crystal & space group & system & method & calculated band-gap energy [eV] \\
\hline
ordered AlP₀.₅As₀.₅ & R3m, #160 & (0001) plane strained biaxially by +1.2% & HSE06@PBE & 2.1 \\
AlBNAs & R3m, #160 & P = 1 GPa & LAK & 0.0 \\
W2MoO9 & P4/mmm & at 6 GPa & DFT-PBE & 0.0 \\
ordered InP₀.₅Sb₀.₅ & P3m1, #156 & (101̄0) plane strained biaxially by -1.2% & DFT-PBEsol & 0.0 \\
SrPbSn2Se6 & P4/mmm & on the lattice of BaPbSn2Se6 & DFT (LDA) & 0.0 \\
BaSrHfTiO₆ & F4̄3m, #216 & P = 20 GPa & r²SCAN+rVV10 & 3.2 \\
InGaAl₂N₄ & Pmm2, #25 & - & DFT (LDA) & 1.9 \\
MnCoAsBr & P3m1, #156 & P = 4 GPa & DFT (LDA) & 0.0 \\